First-principles data

orthorhombic SnS (Cmc21, no. 36) by DFT-LDA (remark: doubtful: it includes the strain energy of another functional's geometry) → formation energy -0.5 eV per atom [experiment: SnS (Pnma): formation enthalpy -100 kJ/mol (298 K)]
tetragonal SnPb3SeTe3 (P4mm, no. 99), bismuth-on-tellurium substitution (next to 6 Pb), site fraction 1/12 by SCAN → calculated widest gap near the Fermi level 0.303 eV, calculated gap between filled and empty levels 0.000 eV